formula & space group & system & method & remark & calculated band gap [eV] \\
\hline
C1 Cr6 Se2 & C2/m & fixed Ti$_6$CSe$_2$ cell & PBEsol & doubtful & 0.00 \\
KScTe2 & R-3m & - & HSE12 & - & 1.86 \\
Cu5 Li4 & I4/mmm & - & r2SCAN & - & 0.00 \\
Co2 Ge2 W1 & I4/mmm & - & HSE06 & - & 0.00 \\
Ca1 Ge2 O6 Pb1 & Fm-3m & - & HSE06 & - & 1.49 \\
Ag2 Ge1 O4 Pb1 & I222 & under 12 GPa & SCAN & - & 0.88 \\
Zr3O & R-3c & - & r²SCAN+SOC & - & 0.00 \\
Cs2 F6 Mo1 & P-3m1 & - & PBEsol & - & 0.00 \\